crystal; space group; case; functional; remark; result
Ge3N4; P63/m; β-Si3N4-type structure, in shear on (01-10) along [0001], other stresses relaxed; r2SCAN; -; "shear-induced dilatation at 1.4% shear strain 0.0 %; shear-induced dilatation at 3.5% shear strain 0.0 %; shear-induced dilatation at 7% shear strain -0.1 %; shear-induced dilatation at 10.5% shear strain -0.3 %; shear-induced dilatation at 14% shear strain -0.7 %; shear-induced dilatation at 17.5% shear strain -1.1 %"
SiH₂Cl₂ adsorbate on tetragonal WSi₂(112) (Si termination) precovered with CO at 9.6 nm⁻²; -; 1.24 nm² cell; RPBE//rev-vdW-DF2; "the same calculation in rev-vdW-DF2 missed its lab check on clean surfaces; the surface itself rearranges; the layer rearranges into a lower form than its reference; the layer has a lower arrangement that the search missed; the search may have missed a lower arrangement of the layer; may include a further rebuilding of the surface; the layer is metastable"; "adsorption energy E_ads (negative = bound) 0.26 eV; ΔΔE_ads vs. clean surface (positive = weaker binding) 0.08 eV"